## AgLaSn (space group P4/nmm, No. 129)
r2SCAN results
remark: doubtful
electrical resistivity at 300 K: 66.0 micro-ohm cm

## MgScInS4 (space group Imma, No. 74)
LDA results
m_h* (harmonic average over directions): 0.392 m_e

## CsK2ScP2O8 (space group P-3m1, No. 164), uniaxially strained by -2.4% along [11-20]
r2SCAN results
remark: without LO-TO splitting
maximum zone-center phonon frequency (no LO-TO splitting): 1160 cm-1

## ordered MgS0.25Se0.5Te0.25 (space group R3m, No. 160)
r2SCAN results
ΔH_f: -1.38 eV atom⁻¹

## Mo4W5 (space group P-3m1), +4.5% shear strain between [1-100] and [0001]
optB88-vdW results
mean density of states in a window of roughly ±0.2 eV centred on E_F: 0.556 states/eV per atom
shear stress τ: 6.599 GPa

## Ta4Zr (space group P-1, No. 2)
r2SCAN results
mean density of states in a window of roughly ±0.4 eV centred on E_F: 1.296 states/eV per atom
maximum zone-centre phonon frequency ω_max of the modelled cell: 172.5 cm-1

## K3Sc3Se2STe3 (space group Cm, No. 8)
PBEsol results
incompressibility: 39 GPa

## ordered Mg2.5Cd0.5Pt2Au (space group I4/mmm, No. 139), at 10 gigapascals
PBEsol results
mean density of states in a window of roughly ±0.4 eV centred on E_F: 0.231 states/eV per atom